Computed values

Task: estimate the r2SCAN result for N on C's site with added H near the interface of nitrided SiO2 on the polar faces of 4H-SiC (3.8 Å into 4H-SiC from interface 1, Si face (0001) of 4H-SiC against nitrided SiO$_{2}$) (remark: one site in one model; not checked against measurements).
Answer: H trapping energy relative to the H interstitial 4.9 Å into 4H-SiC (positive = bound), E$_{F}$ at the gap center of 4H-SiC 0.67 eV and ΔE$_{b}$ (positive if bound) with respect to H_i 4.9 Å deep in the 4H-SiC, E$_{F}$ = E$_{CBM}$(4H-SiC) 0.84 eV